Simulation summary

Task: estimate the DFT-LDA result for c-elemental silicon.
Answer: bulk modulus 97 GPa
In experiments on Si (Fd-3m), the bulk modulus is 99 GPa (experimental reference value).

Q: What does PET-OMat-S (machine-learned potential) give for Ag2CuSn (Pmm2, No. 25)?
A: The bulk modulus is 81 GPa.

Task: estimate the CHGNet 0.3.0 (machine-learned potential) result for ordered Al0.5In0.5P (P-4m2, No. 115).
Answer: bulk modulus 59 GPa

Q: What does GGA-PBEsol give for ordered ScIn0.5Ga0.5O3 (R3, No. 146)?
A: The bulk modulus is 186 GPa.

Q: What does MACE-MPA-0 (machine-learned potential) give for MnCoSb4 (P2/m)?
A: The bulk modulus is 57 GPa.

Task: estimate the EAM (force field) result for Al3Cu4 (R-3m, No. 166).
Answer: bulk modulus 84 GPa

Task: estimate the MACE-MPA-0 (machine-learned potential) result for Mo2NbW2 (C2/m, No. 12).
Answer: bulk modulus 313 GPa

Task: estimate the PET-OMAD-S (machine-learned potential) result for AlGa10P12Sb (P1, No. 1).
Answer: bulk modulus 73 GPa

Task: estimate the PET-OMat-S (machine-learned potential) result for IrNi4PdSi8Zr2 (Pm, No. 6).
Answer: bulk modulus 145 GPa

Q: What does GGA-PBEsol give for BiIn2Ni6Sb (Pmm2, No. 25)?
A: The bulk modulus is 135 GPa.

Q: What does EAM (force field) give for L12 AuPd3 (Pm-3m, No. 221)?
A: The bulk modulus is 182 GPa.

Q: What does GGA-PBEsol give for Ir3Pd (Pm-3m, No. 221)?
A: The bulk modulus is 339 GPa.

Task: estimate the RPBE result for ordered Ta0.5Nb0.5Te4 (P422, No. 89).
Answer: bulk modulus 28 GPa

Task: estimate the PET-MAD-S 1.6+D3(BJ) (machine-learned potential) result for CuAu-ordered In0.5Ga0.5P (P-4m2, No. 115).
Answer: bulk modulus 74 GPa

Task: estimate the RPBE+D3 result for ordered AlSb0.5As0.5 (P-4m2, No. 115).
Answer: bulk modulus 61 GPa

Q: What does SevenNet-0 (machine-learned potential) give for NbSb3O10 (Cm)?
A: The bulk modulus is 98 GPa.